crystal	space group	case	functional	remark	result
trigonal Pd₂RhY₃Mg₃	P31m	-	r2SCAN+rVV10	-	density of states within about 0.4 eV of the Fermi level 0.672 states/eV per atom
SrPdP	P-6m2	(11-20) surface, 8.2 Å film	DFT (r2SCAN)	-	density of states within about 0.2 eV of the Fermi level 0.646 states/eV per atom
Zr8Ni2AlGa	P422	-	DFT (LDA)	-	density of states within about 0.4 eV of the Fermi level 1.308 states/eV per atom
cubic AlZnY₂	Fm3̄m	gallium replacing zinc (Ga_Zn), 1 in 8	DFT-PBEsol	-	density of states within about 0.4 eV of the Fermi level 0.635 states/eV per atom
La2PtPd2	Immm	(100) surface, 12.4 Å film	DFT-PBEsol	-	work function 3.30 eV
Sc3PdNi2	P4/mmm	-	DFT-PBEsol	-	elastic constant C33 169.4 GPa; elastic constant C44 50.87 GPa; Poisson's ratio (Hill average) 0.338; longitudinal speed of sound in a polycrystal 5.379 km/s; transverse speed of sound in a polycrystal 2.663 km/s; elastic Debye temperature 353.4 K
monoclinic calcium aluminum silicon nitride	P2₁	(100)-oriented surface, 14.7 Å film	DFT (LDA)	-	electron affinity 1.28 eV
trigonal NbZr₂Hf₂S₁₀	P3̄m1	neutral interstitial niobium (Nbᵢ), 45-atom cell, from the pure elements	optB88-vdW	doubtful: it includes the strain energy of another functional's geometry	formation energy 0.34 eV
Nb2WGe2	P4/mbm	-	rev-vdW-DF2	doubtful: it includes the strain energy of another functional's geometry	formation energy -0.10 eV/atom
tetragonal Ag₈Au	I4/mmm	-	hybrid DFT (HSE06)	-	density of states within about 0.2 eV of the Fermi level 0.221 states/eV per atom
cubic Al₄LuLa₃O₁₂	Im3̄m	-	DFT-PBEsol	-	mean electronic relative permittivity 4.835; long-wavelength refractive index (mean over directions) 2.199; birefringence (extraordinary less ordinary index) 0.000
ZrIrAl2	Cmcm	-	SevenNet-l3i5 (machine-learned potential)	-	bulk modulus 140 GPa